DFT results

LaIn3S6 (space group P21/m)
functional: DFT-r2SCAN
average on-site harmonic force constant for lanthanum: 124 N/m
average on-site harmonic force constant for indium: 109 N/m
average on-site harmonic force constant for sulfur: 106 N/m

BaMgGe (space group P4/nmm, #129), holes
functional: HSE06+SOC
max. power factor/τ (T = 300 K): 3.2 ×10¹⁰ W/(m K² s)
max. power factor/τ (T = 600 K): 9.1 ×10¹⁰ W/(m K² s)
max. power factor/τ (T = 900 K): 15 ×10¹⁰ W/(m K² s)

Ga5P3Se3 (space group Pmm2, #25), electrons
functional: HSE06+SOC
max. power factor/τ (T = 300 K): 13 ×10¹⁰ W/(m K² s)
max. power factor/τ (T = 600 K): 43 ×10¹⁰ W/(m K² s)
max. power factor/τ (T = 900 K): 78 ×10¹⁰ W/(m K² s)

GaF3 (space group Cmcm, #63)
functional: DFT-r2SCAN
per-axis rms displacement of Ga atoms from equilibrium at 0 K: 0.037 Å
per-axis rms displacement of F atoms from equilibrium at 0 K: 0.061 Å

Ba2Ag2ThSe5 (space group C2/m, #12)
functional: r2SCAN+rVV10
largest phonon frequency in the Brillouin zone: 206 cm^-1
highest longitudinal-optic mode frequency at the Brillouin zone centre: 206 cm^-1
mean phonon frequency: 108 cm^-1
Debye temp. (from avg. phonon frequency): 208 K
largest phonon band gap: 0 cm^-1
energy of zero-point lattice vibrations: 20.2 meV atom⁻¹

Ba2SrO3 (space group Immm, #71)
functional: DFT-r2SCAN
frequency of the most intense Raman mode: 316 cm^-1
area percentage of the strongest Raman peak: 71
Raman scattering efficiency of the most intense mode: 27 ×10⁻⁹ per cm per sr
Raman scattering efficiency dS/dΩ summed over all modes: 39 ×10⁻⁹ per cm per sr
average ion-clamped dielectric constant: 3.79

zinc-blende BePo (space group F-43m)
functional: DFT-r2SCAN
maximum Pockels coefficient r_max: 1.05 pm/V
maximum n³r: 25.6 pm/V
maximum n³r/ε with ε along the applied field: 2.63 pm/V
n: 2.894

WMo2S6 (space group P3m1, #156)
functional: DFT-r2SCAN
remark: signs depend on the cell's orientation
second-harmonic generation coefficient d22: -6.35 pm/V
second-harmonic generation coefficient d31: 0.78 pm/V
second-harmonic generation coefficient d33: -0.05 pm/V